DFT results

Al(SO4)(OH) (C2/c) was studied in DD-r2SCANH, where its computed electronic band gap equals 10.8 eV.

Na2Ni2C12O12·2H2O (P21/c) was studied in r2SCAN, where its K0 equals 51 GPa.

Within r2SCAN+U, Na2CaV4O12 (P4/nbm) is found to have a shear modulus of 30 GPa and a modulus of elasticity of 75 GPa.

Within r2SCAN, Pb16Zr12Ti3RuO48 (P1) is found to have a computed electronic band gap of 0.7 eV.

Within HSE06, Ca2Cu2HfS5 (C2/m) is found to have a net magnetic moment μ of 0.0 μ_B/atom.

Within HSE06, GeF2 (P212121) is found to have a computed Eg (direct) of 5.58 eV and a computed band gap in the presence of spin-orbit coupling of 5.18 eV.

Within r2SCAN, P_i in V3B2 (P4/mbm) (remark: with one B atom pushed out of its site, with the framework broken) is found to have a binding energy for single-P insertion of -2.65 eV.

HoY3 (P63/mmc) was studied in r2SCAN (remark: 4f moments left out), where its largest local moment equals 0.40 μB, its volume magnetization μ0M equals 0.23 T, its magnitude of the spin polarization at the Fermi level equals 4 % and its energy of the lowest non-ferromagnetic order relative to the ferromagnetic state equals 7 meV per magnetic atom.

Within r2SCAN, interstitial B in Sc3RhO (Cmcm) is found to have a binding energy for single-B insertion of 0.08 eV, a relaxation volume of one B interstitial of 8.3 Å^3 and a difference in total cell magnetic moment (with minus without one interstitial B atom) of 0.00 μB.

Within r2SCAN, a (1 0 0)-oriented HfTiN surface (Cmmm) (remark: on (100), next to Hf and Ti) is found to have an EFS(CO2 dissociation, adjacent fragments, r²SCAN) of -4.55 eV.

Within HSE06, Ga8RhTa7F48 (P1) is found to have a computed Eg (direct) of 3.48 eV.

Within r2SCAN, Li2ZrTeO6 (R3) is found to have a computed Eg (direct) of 4.10 eV.

ScZrPt (Pnma) was studied in r2SCAN, where its shear modulus equals 40.4 GPa and its modulus of elasticity equals 108 GPa.

Within r2SCAN+rVV10, PbPt2Te3 (P-3m1) is found to have a volume of 26 Å³/atom.

Within r2SCANh, ScIn8Ga16Al7O48 (C2) is found to have a volume of 11 Å³/atom.

Sc4Bi3Te (P63/mmc) was studied in r2SCAN+rVV10, where its formation energy from the elements equals -1.0 eV atom⁻¹.